Q: What does GGA-PBEsol give for Ga substituting for Ge in Mn2Ge [P63/mmc] (1 in 12)?
A: The density of states within about 0.4 eV of the Fermi energy is 0.960 states/eV per atom, the spin polarisation in the vicinity of the Fermi level is -10.17 %, the net spin magnetisation per cell is 49.4 μ_B and the max. atomic spin moment m_s is 2.282 μ_B.

Task: estimate the r2SCAN+D3(BJ) result for ordered WSe₁.₂₅Te₀.₇₅ [Cm].
Answer: theoretical maximum bandgap in the neighbourhood of the Fermi energy 1.006 eV and theoretical electronic gap between occupied and empty levels 1.006 eV

Task: estimate the DFT-LDA result for a neutral Mg-on-Ni antisite in MgNi [P63/mmc] (36-atom cell).
Answer: density of states within about 0.4 eV of the Fermi energy 0.682 states/eV per atom

Q: What does HSE give for a neutral Ti-on-Ir antisite (TiIr) in TiIr₂In [I4/mmm] (32-atom host supercell, chemical potentials taken from the elemental phases) (remark: doubtful: it includes the strain energy of another functional's geometry)?
A: The formation energy is 1.43 eV.

Q: What does r²SCAN give for SrAgIn₂(112̄0) surface [R3̄m] (7.0 Å slab)?
A: The specific surface energy is 0.70 J/m^2.

Task: estimate the HSE result for a neutral Si-on-Ge antisite (SiGe) (next to 7 Ge, 2 Si, 2 Ti and 3 W) in WTiSiGe₃ [C2] (36-atom host supercell, chemical potentials taken from the elemental phases) (remark: doubtful: it includes the strain energy of another functional's geometry).
Answer: formation energy -0.39 eV

Task: estimate the HSE result for an isolated sheet of NiSe₂.
Answer: ionisation energy 5.23 eV

Task: estimate the DFT-LDA result for an As-for-S substitution (AsS) (site 2 of 3) in ordered SiS₁.₅Se₀.₅ [Cm] (1 out of 24).
Answer: net spin magnetisation per cell 1.001 μ_B and max. atomic spin moment m_s 0.309 μ_B

Task: estimate the HSE result for Na substituting for Nb in ilmenite-type LiNbO3 [R-3] (1 in 8).
Answer: theoretical maximum bandgap in the neighbourhood of the Fermi energy 2.334 eV, theoretical electronic gap between occupied and empty levels 0.000 eV, net spin magnetisation per cell 4 μ_B and max. atomic spin moment m_s 0.890 μ_B
In the lab, undoped LiNbO3 (trigonal, R3c) shows a band gap of 4.0 eV.

Task: estimate the GGA-PBEsol result for La₂Ni₃P₄ [P4̄m2].
Answer: density of states within about 0.4 eV of the Fermi energy 0.404 states/eV per atom

Q: What does GGA-PBEsol give for Ta₂Fe₃Co(101̄0) surface [P6₃/mmc] (12.2 Å slab)?
A: The theoretical bandgap is 0.00 eV.

Task: estimate the r2SCAN+D4 result for KBiSeTe(112̄0) surface [R3m] (6.6 Å slab).
Answer: electron affinity 3.34 eV